{"formula": "gaseous Mo(NtBu)H", "case": "name: (tert-butylimido)hydridomolybdenum", "xc": "CCSD(T)//ωB97X-D3(BJ)", "remark": "not checked against measurements; a ground state's spin is unsure", "EA_ad [eV]": 0.93, "vertical detachment energy (VDE) of the anion [eV]": 0.93}
{"formula": "gaseous Zn(OH)(Me-amd)", "case": "name: (N,N'-dimethylacetamidinato)(hydroxo)zinc", "xc": "B2GP-PLYP-D3(BJ)//ωB97X-D3(BJ)", "remark": "not checked against measurements; the ion is at best metastable; a dipole-bound anion wouldn't show in this basis", "EA_ad [eV]": -0.28}